Calculated properties

the reaction Mo(C6H6)2* → Mo(C6H6)* + C6H6* on Mo(321) precovered with 10.8 NH per nm², 1.67 nm² cell | optB88-vdW//rev-vdW-DF2 (remark: the same calculation in rev-vdW-DF2 missed its lab check on clean surfaces' barriers; a lower path may have been missed) | transition-state level on the energy profile, with the gas-phase reactant as zero 0.32 eV
reaction Ru(Me-amd)2(CO)2* → Ru(Me-amd)2(CO)* + CO* on Ru(10-15) precovered with 10.6 B per nm², 1.69 nm² cell, Me-amd: N,N'-dimethylacetamidinate | RPBE//rev-vdW-DF2 (remark: the barrier may be far too high, as the path may not begin at the reactant's lowest pose; the saddle has no imaginary mode on a rigid slab; the surface itself rearranges; the search may have missed a lower arrangement of the layer) | transition-state level on the energy profile, with the gas-phase reactant as zero -0.24 eV